Calculated properties

Tetrakis(ethylmethylamido)hafnium adsorbed on a full inhibitor layer of trimethoxy(propyl)silane (bound by Si(nPr)(OMe)3 + H* → SiC5H13O2* + CH4O; 2.8 per nm²), less one molecule per cell, on a-SiO2 slab with 4.1 surface OH per nm² (10 Pa gas pressure, 1.45 nm² cell) was studied in transition-state theory on optB88-vdW//r2SCAN+rVV10 (remark: not checked against measurements; crowded by its periodic images; one patch of a glass that a learned potential made; the slab has a lower form; with estimated vibrations), where its log₁₀ of the equilibrium fractional surface coverage of the undissociated molecule at 250 °C, reactions excluded equals -1.7.
Within LAK on r2SCAN geometries, an In atom (bonded to 5 O; 3.87 Å from the defect) at an O vacancy holding one H (charge +1; as H on metal; the missing O was bonded to 2 In and 2 Zn; nearest metals Zn at 1.8 Å, Zn at 1.9 Å, In at 2.0 Å, In at 2.6 Å and In at 3.7 Å) in amorphous In-Ga-Zn oxide (In:Ga:Zn = 4:2:3) (remark: such values missed their lab check, which had only other elements; a learned potential made the glass) is found to have a C_Q (e²qQ/h) of ¹¹⁵In of 217 MHz.